1. monoclinic Ti3Se5 (C2/c): DFT (r2SCAN) a 12.26 angstrom, unit-cell parameter b 6.236 angstrom, c 9.449 angstrom, calculated density 5.347 g cm⁻³, mean distance to the closest neighbouring atom 2.515 angstrom, angle between the a and c axes of the conventional cell 112.2 degrees
2. tetragonal MoCo4Al5 (P4/mmm), (001) in-plane biaxial strain of +1.2%: DFT (r2SCAN) a 2.854 angstrom, c 14.95 angstrom, calculated density 6.367 g cm⁻³, mean distance to the closest neighbouring atom 2.479 angstrom, shortest Co–neighbor distance in the first coordination shell 2.435 angstrom, largest Co–ligand distance in the first coordination shell 2.464 angstrom